Simulation summary

compound  space group  method  remark  AgAlS2–AgGaS2 mixing energy (P3m1 endmembers as reference) [meV per atom]
Ag3Al2GaS6  P31m  TPSS  doubtful: this method may have relaxed the cell to another structure than the given one  0.265